Simulation summary

tetragonal Y2ScZnC (yttrium scandium zinc carbide) (space group P4/mmm, #123); DFT (r2SCAN); interband ε_2 at 3 eV: 12; interband ε_2 at 5 eV: 5.8
orthorhombic MgPd2Si (magnesium palladium silicide) (space group Pnma, #62); DFT (r2SCAN); interband ε_2 at 0.5 eV: 52; interband ε_2 at 0.75 eV: 50; interband ε_2 at 1 eV: 34; interband ε_2 at 1.25 eV: 23; interband ε_2 at 1.5 eV: 19; interband ε_2 at 2 eV: 17
orthorhombic intermetallic Hf5Ru6Sn (space group Immm, #71); DFT (r2SCAN); interband ε_2 at 0.5 eV: 21; interband ε_2 at 0.75 eV: 22; interband ε_2 at 1 eV: 24; interband ε_2 at 1.25 eV: 31; interband ε_2 at 1.5 eV: 30; interband ε_2 at 2 eV: 20
orthorhombic Nb3RhC (niobium rhodium carbide) (space group Cmcm, #63); DFT (r2SCAN); interband ε_2 at 0.5 eV: 79; interband ε_2 at 0.75 eV: 59; interband ε_2 at 1 eV: 50; interband ε_2 at 1.25 eV: 40; interband ε_2 at 1.5 eV: 35; interband ε_2 at 2 eV: 25
BaNiSi3 (space group Cmcm); DFT (r2SCAN); interband ε_2 at 0.5 eV: 62; interband ε_2 at 0.75 eV: 42; interband ε_2 at 1 eV: 32; interband ε_2 at 1.25 eV: 26; interband ε_2 at 1.5 eV: 21; interband ε_2 at 2 eV: 17
cubic intermetallic La3Rh4Sn4 (space group I-43m, #217); DFT (r2SCAN); interband ε_2 at 3 eV: 13; interband ε_2 at 5 eV: 7.9
orthorhombic Ni8Ge2Si (space group Immm, #71); DFT (r2SCAN); interband ε_2 at 0.5 eV: 73; interband ε_2 at 0.75 eV: 68; interband ε_2 at 1 eV: 47; interband ε_2 at 1.25 eV: 38; interband ε_2 at 1.5 eV: 31; interband ε_2 at 2 eV: 16
tetragonal intermetallic Sr2Ag3InAl4 (space group P-4m2, #115); DFT (r2SCAN); interband ε_2 at 3 eV: 11; interband ε_2 at 5 eV: 4.1
hexagonal Ca3PtGa3Ge2 (calcium platinum gallium germanide) (space group P-62m, #189); DFT (r2SCAN); interband ε_2 at 0.5 eV: 7.4; interband ε_2 at 0.75 eV: 15; interband ε_2 at 1 eV: 16; interband ε_2 at 1.25 eV: 22; interband ε_2 at 1.5 eV: 23; interband ε_2 at 2 eV: 25
tetragonal Zr4AlGe7 (zirconium aluminum germanide) (space group I-4m2, #119); DFT (r2SCAN); interband ε_2 at 0.5 eV: 40; interband ε_2 at 0.75 eV: 31; interband ε_2 at 1 eV: 36; interband ε_2 at 1.25 eV: 34; interband ε_2 at 1.5 eV: 31; interband ε_2 at 2 eV: 27
tetragonal intermetallic CaScPt2Al (space group I-4m2, #119); DFT (r2SCAN); interband ε_2 at 0.5 eV: 57; interband ε_2 at 0.75 eV: 23; interband ε_2 at 1 eV: 19; interband ε_2 at 1.25 eV: 25; interband ε_2 at 1.5 eV: 16; interband ε_2 at 2 eV: 11
hexagonal intermetallic Sc3Ru2RhAl3 (space group P-62m, #189); DFT (r2SCAN); interband ε_2 at 0.5 eV: 84; interband ε_2 at 0.75 eV: 64; interband ε_2 at 1 eV: 62; interband ε_2 at 1.25 eV: 41; interband ε_2 at 1.5 eV: 22; interband ε_2 at 2 eV: 30
rhombohedral CuInSeS (space group R3m, #160); DFT (r2SCAN); interband ε_2 at 0.5 eV: 5.0; interband ε_2 at 0.75 eV: 3.3; interband ε_2 at 1 eV: 3.4; interband ε_2 at 1.25 eV: 3.7; interband ε_2 at 1.5 eV: 4.5; interband ε_2 at 2 eV: 3.8
monoclinic Y6Ge2Te3Se (space group C2/m, #12); r²SCAN+rVV10; interband ε_2 at 0.5 eV: 8.0; interband ε_2 at 0.75 eV: 3.1; interband ε_2 at 1 eV: 2.1; interband ε_2 at 1.25 eV: 4.0; interband ε_2 at 1.5 eV: 7.0; interband ε_2 at 2 eV: 9.2
tetragonal intermetallic MgPtAg2 (space group P4/mmm, #123); DFT (r2SCAN); interband ε_2 at 0.5 eV: 48; interband ε_2 at 0.75 eV: 74; interband ε_2 at 1 eV: 41; interband ε_2 at 1.25 eV: 28; interband ε_2 at 1.5 eV: 21; interband ε_2 at 2 eV: 9.2
monoclinic Ni3RhTe8 (nickel rhodium telluride) (space group C2/m, #12); r²SCAN+rVV10; interband ε_2 at 0.5 eV: 68; interband ε_2 at 0.75 eV: 47; interband ε_2 at 1 eV: 37; interband ε_2 at 1.25 eV: 34; interband ε_2 at 1.5 eV: 30; interband ε_2 at 2 eV: 22